Calculated properties

- reaction Rh(MeCp)(chd)* → Rh(cyclo[C(CH2)CHCHCHCH])(chd)* + H* on Rh(211) precovered with 1.7 (MeCp) per nm², 1.78 nm² cell, chd: 1,3-cyclohexadiene: RPBE//rev-vdW-DF2 (remark: the layer has a lower arrangement that the search missed) E_a,app (from the gas-phase reactant) 1.09 eV, change in transition-state energy from the clean surface, with both energies relative to the gas 0.58 eV